Compound; Symmetry; System; Method; Calculated Eg [eV]
Ga2Ni2LaMg; P-3m1; +2.4% (0001) biaxial strain, out-of-plane dimension fixed; hybrid DFT (HSE06); 0.00
PtSnMoS6; P3m1; on the lattice of PtSnMoSe6; hybrid DFT (HSE06); 0.00